DFT results

Al₂Au (space group #225), Pᵢ diffusion, at rest P takes a site of Au and pushes that atom out, at the highest saddle for diffusion in three dimensions, P next to 3 Al and 3 Au, host Al displaced off the lattice sites / DFT (r2SCAN) / vibrational energy ħω of P in the fixed host (lower of two modes across the path): 27 meV / vibrational energy ħω of P in the fixed host (higher of two modes across the path): 45 meV
CoSi (space group #198), V_Co–P complex, P next to 6 Co and 4 Si, one Si atom moved from its own site to a site of Co / DFT (r2SCAN) / vibrational energy ħω of P in the fixed host (lowest of three modes): 41 meV / vibrational energy ħω of P in the fixed host (middle of three modes): 41 meV / vibrational energy ħω of P in the fixed host (highest of three modes): 48 meV